Computed values

BiK₂Pb₃ (space group R3̄m) / LDA (remark: doubtful: it includes the strain energy of another functional's geometry) / mixing energy relative to KBi₂ and KPb₂ in the Fd3̄m structure 2.064 meV/atom
BiKPb (space group Imma) / r2SCAN (remark: doubtful: the cell and its end members may not have kept one structure) / mixing energy relative to KBi₂ and KPb₂ in the Fd3̄m structure -14.29 meV/atom